formula; space group; functional; remark; C11 [GPa]; C12 [GPa]; C13 [GPa]; C33 [GPa]; C44 [GPa]
trigonal V2SnO6; P-31m, trigonal; SevenNet-l3i5 (machine-learned potential); -; 195.7; 247.9; 138.3; 225.2; 35.67
rhombohedral SrNi4O8; R-3m, rhombohedral; DFT (PBEsol); doubtful: the cell is unstable against strain in DFT; 144.5; 158.7; 37.76; 117.8; 7.24